Compound & Space group & Theory & Result \\
\hline
Cu2ZnSnSe2S2 & Fmm2 & derived from HSE06, and from the study of doping limits (r²SCAN, against HSE06's band edges) & energy span from the hole-doping limit to the electron-doping limit 0.47 eV \\
Au4Sn & C2/m & r²SCAN+rVV10 & bulk modulus K 130 GPa \\